{"compound": "Au3Tl2InO6", "space_group": "C2/m", "method": "DFT (r2SCAN)", "mean distance from the Au site to its 6 nearest neighbours [Å]": 2.936}